First-principles data

r²SCAN predicts that Ag3Ca2Pd2 (space group C2/m) has an average partial charge on calcium by Bader partitioning of 1.38 e, an average partial charge on palladium by Bader partitioning of -0.98 e and an average partial charge on silver by Bader partitioning of -0.27 e.